Simulation summary

intergranular hafnium diffusion along the Σ3(111)[1-10] symmetrical tilt boundary in fcc copper
functional: RPBE
remark: the same calculation in r2SCAN missed its lab check
energy penalty for substitutional occupancy by Hf relative to its most stable state there: 0.00 eV
energy difference between the substitutional Hf–vacancy pair on Cu sites and the most stable state of Hf there: 0.84 eV